- clean Si(100)-p(2×2) surface with asymmetric dimers, Cl atom (in Cl3W; bonded to W) of reacted WCl5 (split into Cl3W (on Si) and 2 × Cl (on Si)), θ = 0.85 nm⁻²: r2SCAN on r2SCAN+rVV10 geometries (remark: other products may be lower) Bader charge of Cl (ground state) -0.49 e
- wurtzite AlN, yttrium dopant on an aluminum site neighboring a germanium dopant on an aluminum site, charge 0, spin 1/2, about C1 symmetry, nucleus: Y with 5 N at 2.16 to 2.93 Å, part of the defect, 2.92 Å from the atom with the most spin: HSE (remark: this charge is never the stable one; the isotropic part lacks core polarization) principal ⁸⁹Y hyperfine value (smallest in size) -11.1 MHz, principal ⁸⁹Y hyperfine value (middle in size) -12.0 MHz, principal ⁸⁹Y hyperfine value (largest in size) -31.2 MHz
- GaN(10-10), with one OH on each top Ga and one H on each top N, after adsorbing 1.0 HCl per nm², 0.99 nm² cell: RPBE//r2SCAN+rVV10 (remark: a rebuilt layer, which a real surface needn't reach) shift of the vacuum level from the unmodified surface (against the potential deep in the slab) 0.04 eV
- bare C54-TiSi2(001), N atom (bonded to 2 C and Zr) of intact adsorbed Zr(NMe2)4, coverage 0.64 per nm²: RPBE ΔSCF on r2SCAN+rVV10 geometries (remark: its lab check passed, but had no case like this; the thin slab distorts; the surface is metastable, as it has a lower form; a bond of the surface opens; the hole is probably overscreened in this small cell; a charge-transfer final state, so the main line may lie higher) core-level N 1s binding energy (from the Fermi level, calibrated to one measured line) 398.20 eV
- the reaction Al(CH3CH(CH2)CH3)2(dmap)* → Al(CH3CH(CH2)CH3)2* + dmap* on Al-terminated NiAl(100), dmap: 1-dimethylamino-2-propoxide: harmonic transition-state theory on optB88-vdW//rev-vdW-DF2 (remark: the same calculation in rev-vdW-DF2 missed its lab check on barriers) log10 of the forward rate constant in s⁻¹ (200 °C) 6.1, log10 of the forward rate constant in s⁻¹ (300 °C) 7.5, log10 of the forward rate constant in s⁻¹ (400 °C) 8.5, log10 of the backward rate constant in s⁻¹ (300 °C, per site at unit coverages) 6.9, log10 of the reaction probability per collision from the gas (300 °C) 0.0
- the reaction Si3H8* → SiH3SiH2* + SiH3* on Ru/Si-terminated CsCl-type RuSi(110) precovered with 2.1 tmm per nm², 0.97 nm² cell, tmm: trimethylenemethane: optB88-vdW//rev-vdW-DF2 (remark: the same calculation in rev-vdW-DF2 missed its lab check on clean surfaces' barriers; an adsorbate has partly split; it may split as it lands; the barrier may be far too high, as the path may not begin at the reactant's lowest pose; the layer rearranges into a higher form than its reference, and a lower one may exist) activation barrier from the adsorbed reactant 1.81 eV
- wurtzite ZnO (P63mc), Re on Zn's site, charge +3, spin 1, about C3v symmetry, nucleus: Zn with 4 O at 1.95 to 2.09 Å, 3.46 Å from the atom with the most spin, mean of 3 alike: HSE (remark: the isotropic part lacks core polarization) isotropic ⁶⁷Zn hyperfine coupling a 4.27 MHz, axial ⁶⁷Zn hyperfine coupling b (A∥ = a + 2b) 0.39 MHz
- alpha-Al2O3 (R-3c), Hf on Al's site next to a vacancy of Al, charge -3, spin 1/2, about C1 symmetry, nucleus: Hf with 6 O at 1.91 to 2.26 Å, part of the defect and with the most spin: r2SCAN on HSE06 geometries net spin on the atom (in its Voronoi cell) 0.666 electrons
- bare (110)-oriented tantalum surface, reacted HF (split into F (on Ta) and H (on Ta)), θ = 0.81 nm⁻²: r2SCAN on r2SCAN+rVV10 geometries (remark: other products may be lower) work function with the adsorbate 4.80 eV
- antiparallel bilayer in AbC AcB stacking made of CdI₂-type ZnBr₂ lying on SnSe₂, stacking sequence read from the bottom up, capital letters denote anions, lattice-matched by strain: optB86b-vdW (remark: not checked against measurements) electrostatic potential step (vacuum above minus below) 126.9 mV, interlayer shear mode of rigid layers 14.3 cm-1, interlayer breathing mode of rigid layers 27.7 cm-1
- amorphous In-Ga oxide (In:Ga = 1:2), In atom (neighbours O at 2.06, 2.07 and 2.10 Å; H at 1.72 Å; nearest metal Ga at 2.89 Å; 1.72 Å from the defect) at interstitial H (charge -1; as H on metal; nearest metals In at 1.7 Å, In at 2.3 Å, Ga at 3.0 Å, In at 3.1 Å and Ga at 3.1 Å): HSE06 on r2SCAN geometries (remark: such values missed their lab check, which had only other elements; a learned potential made the glass; usually not the lowest form at this charge) quadrupole coupling C_Q of ¹¹⁵In 413 MHz, field-gradient asymmetry η 0.64
- amorphous HfO2 with 6.7 F per nm², surface O atom (bonded to H and 3 Hf; 3.5 Å below the adsorbate-free surface's top heavy atom) beside reacted HCOOH (split into CHO2 (on Hf) and H (on O)), coverage 0.84 per nm²: HSE06 ΔSCF on r2SCAN+rVV10 geometries (remark: its lab check passed, but had no case like this; one small patch, and a learned potential made the glass; the surface is metastable, as it has a lower form; other products may be lower) core-level O 1s binding energy (from the vacuum level of the adsorbate-free surface, calibrated to one measured line) 537.94 eV, core-level O 1s binding-energy shift (relative to the substrate's own line) 2.31 eV
- beta-Ga₂O₃, iron dopant on a gallium site neighboring an aluminum dopant on a gallium site, charge 0, spin 5/2, on the Ga site with 6 O at a mean 2.00 Å and the Ga site with 6 O at a mean 2.00 Å, about C1 symmetry, nucleus: O with 2 Ga at 1.83 Å and 1 Fe at 1.96 Å, 1.96 Å from the atom with the most spin: DD-PBE0 on HSE06 geometries isotropic ¹⁷O hyperfine coupling a -15.7 MHz, axial ¹⁷O hyperfine coupling b (A∥ = a + 2b) -1.96 MHz, quadrupole coupling eQVzz/h of ¹⁷O 5.82 MHz, net spin on the atom (in its Voronoi cell) 0.109 electrons
- CoH(PF₃)₄ on Co/Si-terminated CoSi(100) with 10.2 preadsorbed H atoms/nm², 1.56 nm² surface supercell: rev-vdW-DF2 longest Co-P bond length within the adsorbate 2.08 Å, longest F-P bond length within the adsorbate 1.58 Å, Co-H bond length within the adsorbate 1.50 Å
- amorphous Ga-Zn mixed oxide with a molar Ga-to-Zn ratio of 5:1, Ga atom (bonded to 4 O; 3.32 Å from the defect) at an O vacancy holding one H (charge +1; as H on metal; the missing O was bonded to 3 Ga; nearest metals Ga at 1.7 Å, Ga at 1.8 Å, Ga at 2.6 Å, Ga at 3.3 Å and Ga at 3.4 Å): r²SCAN (remark: such values missed their lab check; a learned potential made the glass; includes a lasting rearrangement of the glass) quadrupole coupling C_Q of ⁷¹Ga 26.2 MHz, field-gradient asymmetry η 0.80
- the reaction SiH3CH3* → SiH2CH3* + H* on Si-terminated NiSi2(111) precovered with 1.7 PF3 per nm², 1.15 nm² cell: harmonic transition-state theory on rev-vdW-DF2 (remark: this method missed its lab check on clean surfaces' barriers) log10 of the forward rate constant in s⁻¹ (200 °C) 3.4, log10 of the forward rate constant in s⁻¹ (300 °C) 4.8, log10 of the forward rate constant in s⁻¹ (400 °C) 5.8, log10 of the reaction probability per collision from the gas (300 °C, if the layer doesn't block it) -7.1
- reaction HfCp2Cl2* → Hf(cyclo[CCHCHCHCH])CpCl2* + H* on Hf/N-terminated HfN(100): harmonic transition-state theory on RPBE//rev-vdW-DF2 (remark: the barrier may be too low, as DFT didn't follow the whole path) log10 of the forward rate constant in s⁻¹ (200 °C) 5.7, log10 of the forward rate constant in s⁻¹ (300 °C) 6.8, log10 of the forward rate constant in s⁻¹ (400 °C) 7.6, log10 of the backward rate constant in s⁻¹ (300 °C, per site at unit coverages) 1.6, log10 of the reaction probability per collision from the gas (300 °C) -5.6
- Zn-on-Hf substitutional defect near the amorphous HfO₂/amorphous InGa₃Zn₂O₈ heterointerface, a-HfO₂ side, 1.7 Å from interface 1, site with 6 O nearest neighbors: TASK (remark: one site in one model; involves a charge at which the stack's own anions bond to each other; not converged with the cell's size; the same calculation in HSE06 missed its lab check) transition level above valence band of amorphous InGa3Zn2O8 (0/-2) 1.13 eV
- amorphous SiO₂ capped with amorphous Hf₀.₅Zr₀.₅O₂, O atom (bonded to 1 Si at 1.61 Å and 1 Zr at 1.94 Å with an angle of 136°; 2.8 Å from the defect's centre; 0.4 Å into the amorphous SiO2 from the interface) at an O vacancy (charge 0; 0.3 Å into the amorphous Hf0.5Zr0.5O2 from the interface) in a stack: HSE06 ΔSCF (remark: atoms' shifts narrowly missed their lab check; one small model of the interface; includes this model's interface dipole) core-level O 1s binding-energy shift (relative to the mean line inside the amorphous Hf0.5Zr0.5O2 without the defect) 0.14 eV
- free-standing fluorite (Fm-3m) CeO₂(110) slab with 8 cation layers, 2 N substituted for 3 O, 1× per 42 Å² surface cell on each side: one-shot HSE06 on r2SCAN+rVV10 orbitals and geometries (remark: this method missed its lab check; the k-mesh can miss a band edge) ionisation energy (from the bulk band edge, mean of both faces) 5.37 eV
- (101̄4) surface of MnCl₂, reaction Mn* + Cl* + HI(g) → MnI* + HCl(g) at a top Mn atom (originally bonded to 5 Cl), surface unit cell of 1.58 nm²: r2SCAN+rVV10 (remark: not checked against measurements) reaction energy of the ligand's uptake -0.08 eV
- single-layer PtSe₂ stacked on polar single-layer Ga₂Se₃ with the α-In₂Se₃ structure, 1×1 on 1×1 supercell, polar layer strained to match, on reversing its polarization from pointing away from PtSe₂ to pointing toward it: optB86b-vdW (remark: not checked against measurements; sensitive to the choice of valence shells) change in energy 1.82 meV/Å²
- ZrHfO₄ (Pc), hydrogen in an interstitial position neighboring a magnesium dopant on a hafnium site, net magnetization 1 μB (q = +2), 0 μB (q = +1), metastable geometry for q = +1: r²SCAN (remark: one charge would lose its carrier to a band; from an extrapolated curve; such values missed their lab check) relaxation energy (charge +2, from the geometry of charge +1) 0.97 eV, Huang Rhys factor (charge +2, from the geometry of charge +1) 29
- gaseous GaMe(dmae), name: (2-dimethylaminoethoxo)(methyl)gallium: G0W0@ωB97X-D3(BJ)//ωB97X-D3(BJ) (remark: not checked against measurements) binding energy of occupied level 13 (counted from the highest, with levels of like energy grouped) 13.5 eV, binding energy of occupied level 14 (counted from the highest, with levels of like energy grouped) 14.0 eV, binding energy of occupied level 15 (counted from the highest, with levels of like energy grouped) 14.3 eV, binding energy of occupied level 16 (counted from the highest, with levels of like energy grouped) 14.8 eV, binding energy of occupied level 17 (counted from the highest, with levels of like energy grouped) 14.9 eV, binding energy of occupied level 18 (counted from the highest, with levels of like energy grouped) 15.4 eV
- 2×1 reconstructed Si₀.₅Ge₀.₅(100) surface, each dimer atom bearing one H, with Cl substituted for H at a density of 6.5 per square nanometre, recoil ejection of GeCl from the surface, single trajectory, recoil energy 7.902 eV, whole GeCl group kicked along the outward surface normal, 3 Ge–Si bonds to the surface, group's Ge atom 2.09 Å below the topmost atom, 1.22 nm² cell, 0 K: r2SCAN molecular dynamics rise of the GeCl (at 163.43 fs) 3.50 Å, rise of the GeCl (at 211.13 fs) 4.01 Å
- pre-reaction complex of the gas-phase protolysis Pt(NH₂)F₅ + NH₃ → Pt(NH₂)₂F₄ + HF, on the triplet surface: PW6B95-D3(BJ)//ωB97X-D3(BJ) (remark: not checked against measurements; strong spin-orbit coupling is left out) enthalpy at 298 K relative to the separated reactants -118.3 kJ/mol
- fluorinated bixbyite In2O3(111), with 3.4 F per nm², reaction In(dmae)2* + F* + Hdmae(g) → In(dmae)3* + HF(g) (dmae = 2-dimethylaminoethoxide) at a top In atom (originally bonded to 3 O and 3 F), 1.78 nm² cell: ωB97M-V//r2SCAN+rVV10 (remark: not checked against measurements; a state may be metastable; crowded by its periodic images) reaction energy of the ligand's uptake -0.02 eV
- Mo(N(CH₃)₂)4 surface species on the Si-terminated (110) face of Mo₅Si₃: detailed balance with unit sticking on r2SCAN+rVV10//rev-vdW-DF2 (remark: the same calculation in rev-vdW-DF2 missed its lab check on binding energies; some starts fell apart, so it may be short-lived) log10 of the desorption rate constant in s⁻¹ (200 °C) -6.1, log10 of the desorption rate constant in s⁻¹ (300 °C) -1.3, log10 of the desorption rate constant in s⁻¹ (400 °C) 2.0
- β-Si3N4(0001) with 6.0 NH2 and 6.0 NH per nm², reaction Ta-N-H* + Ti(NMe2)4 → Ta-N-Ti(NMe2)3* + HNMe2 (next cycle's ligand exchange; following N-H* + TaCl5 → N-TaCl4* + HCl and then N-TaCl4* + NH3 → N-TaCl3(NH2)* + HCl and then N-TaCl3(NH2)* + NH3 → N-TaCl2(NH2)2* + HCl and then N-TaCl2(NH2)2* + NH3 → N-TaCl(NH2)3* + HCl and then N-TaCl(NH2)3* + NH3 → N-Ta(NH2)4* + HCl; the grafted Ta is bonded to one NH of the surface), 1.50 nm² cell: HSE06-D3(BJ)//r2SCAN+rVV10 (remark: r2SCAN+rVV10 missed its lab check on barriers; a lower path may exist; other bonds change too) activation barrier (from the start of the path) 0.66 eV, transition-state energy (relative to the separated reactants) -0.45 eV, reverse barrier (from the adsorbed products) 0.55 eV, overall barrier (largest rise from any state to a later one, desorption included) 0.75 eV
- amorphous In-Zn oxide (In:Zn = 1:2), Zn atom (bonded to 4 O; 3.40 Å from the defect) at interstitial H (charge -1; as H on metal; nearest metals In at 1.9 Å, Zn at 2.0 Å, In at 2.2 Å, In at 3.2 Å and In at 3.2 Å): r²SCAN (remark: such values missed their lab check; a learned potential made the glass; usually not the lowest form at this charge) quadrupole coupling C_Q of ⁶⁷Zn 4.9 MHz, field-gradient asymmetry η 0.74
- amorphous In-Ga mixed oxide with a molar In-to-Ga ratio of 1:1, O atom (bonded to 2 In and 1 Ga; 2.93 Å from the defect) at an O vacancy (charge 0; the missing O was bonded to 1 In and 2 Ga; nearest metals In at 1.3 Å, Ga at 1.6 Å, In at 3.5 Å, Ga at 3.5 Å and Ga at 3.5 Å): r²SCAN (remark: not checked against measurements; a learned potential made the glass; includes a lasting rearrangement of the glass; with the core hole its sign may differ) initial-state O 1s binding-energy shift (relative to its element's mean in the defect-free film) -0.16 eV, initial-state O 1s binding-energy shift (relative to the same atom without the defect) -0.26 eV
- interstitial H in amorphous In-Ge oxide (In:Ge = 5:1), charge -1, as a hydroxyl whose O is bonded to In at 2.12 Å, In at 2.16 Å, In at 2.48 Å, with the next O 1.68 Å from H: r²SCAN (remark: a learned potential made the glass; this method's wavenumbers just missed their lab check) harmonic O-H stretch wavenumber 3182 cm-1, O-H bond length 0.991 Å, Bader charge of H 0.61 e